Q: What does GGA-PBEsol give for neutral antisite cobalt on the rhodium sublattice (CoRh) in RhCoNiAl<sub>3</sub> in Immm, no. 71 (24-atom cell)?
A: The maximum change in position of a host atom is 0.058 Å.

Q: What does GGA-PBE give for the neutral hydrogen interstitial (H<sub>i</sub>) in Ge<sub>3</sub>Si<sub>3</sub>N<sub>8</sub> in P31c, no. 159 (28-atom cell)?
A: The maximum change in position of a host atom is 0.094 Å.

Task: estimate the GGA-PBEsol result for a neutral C interstitial in TaNb3V2C6 in C2/m (36-atom cell).
Answer: maximum change in position of a host atom 0.522 Å

Q: What does r2SCAN+rVV10 give for a neutral B interstitial in BN in P-6m2 (36-atom cell)?
A: The maximum change in position of a host atom is 0.226 Å.

Q: What does PBE+D3(BJ) give for a neutral native indium interstitial (In<sub>i</sub>) in In<sub>2</sub>SeS in P-3m1, no. 164 (32-atom cell)?
A: The maximum change in position of a host atom is 0.374 Å.

Q: What does GGA-PBE give for the neutral oxygen interstitial (O<sub>i</sub>) in zinc-blende CdSe (32-atom cell)?
A: The maximum change in position of a host atom is 0.747 Å.

Q: What does GGA-PBEsol give for the neutral copper interstitial (Cu<sub>i</sub>) in SrCd<sub>2</sub>As<sub>2</sub> in P-3m1, no. 164 (under +1.2% of biaxial strain in the (0001) plane (on the ordered crystal's own axes), 30-atom cell)?
A: The maximum change in position of a host atom is 0.218 Å.

Task: estimate the GGA-PBEsol result for the neutral hydrogen interstitial (H<sub>i</sub>) in K<sub>2</sub>TaNbO<sub>6</sub> in P4/mmm, no. 123 (30-atom cell).
Answer: maximum change in position of a host atom 0.184 Å

Q: What does rev-vdW-DF2 give for the neutral fluorine interstitial (F<sub>i</sub>) in CrTaSe<sub>4</sub> in P-6m2, no. 187 (24-atom cell) (remark: doubtful)?
A: The maximum change in position of a host atom is 0.125 Å.

Q: What does GGA-PBEsol give for the neutral hydrogen interstitial (H<sub>i</sub>) in CaNiZnP<sub>2</sub> in I-4m2, no. 119 (25-atom cell)?
A: The maximum change in position of a host atom is 0.404 Å.

Task: estimate the GGA-PBEsol result for the neutral carbon interstitial (C<sub>i</sub>) in TaWMo<sub>2</sub>N<sub>4</sub> in P3m1, no. 156 (32-atom cell).
Answer: maximum change in position of a host atom 0.797 Å

Task: estimate the r²SCAN result for a neutral H interstitial in TiTaSi4 in Amm2 (30-atom cell).
Answer: maximum change in position of a host atom 0.159 Å

Q: What does GGA-PBE give for a neutral native germanium interstitial (Ge<sub>i</sub>) in PbSiGe<sub>2</sub> in R3m, no. 160 (28-atom cell)?
A: The maximum change in position of a host atom is 2.615 Å.

Task: estimate the GGA-PBEsol result for the neutral hydrogen interstitial (H<sub>i</sub>) in NaAg<sub>2</sub> in Fd-3m, no. 227 (24-atom cell).
Answer: maximum change in position of a host atom 0.091 Å

Task: estimate the GGA-PBEsol result for the neutral hydrogen interstitial (H<sub>i</sub>) in SnSiC<sub>2</sub> in P3m1, no. 156 (32-atom cell).
Answer: maximum change in position of a host atom 0.205 Å

Task: estimate the rVV10 result for the neutral copper interstitial (Cu<sub>i</sub>) in SnGeO<sub>2</sub> in P4/nmm, no. 129 (32-atom cell).
Answer: maximum change in position of a host atom 0.321 Å